DFT results

| crystal | symmetry | system | theory | V/N [Å³ per atom] |
|---|---|---|---|---|
| Sb4Te | P-3m1 | - | r²SCAN+D4 | 32 |
| ThAgPO | C2/m | - | DFT-r2SCAN | 18 |
| Tl31Bi(P2O7)8 | P1 | - | DFT-r2SCAN | 17 |
| MnFe2Sb2(PO4)6 | R-3 | - | r²SCAN+U | 13 |
| LiGe6(BF4)N6F6 | P21 | - | vdW-DF-cx | 14 |
| Sr12PbBi5PtSc5O36 | P1 | - | r²SCANh | 14 |
| Ni5PtZn2 | I4/mmm | - | DFT-r2SCAN | 12 |
| SnV4O12 | C2 | - | DFT-r2SCAN | 15 |
| LaAlN2 | Pmmn | no spin | r²SCAN+rVV10 | 13 |
| Cu3TaSe2S2 | F-43m | - | DFT-r2SCAN | 22 |
| La2InO2 | I4/mmm | - | r²SCAN+rVV10 | 23 |
| Ni4Al4O4(AsO3)(AsO4)3 | P1 | - | r²SCAN+U | 11 |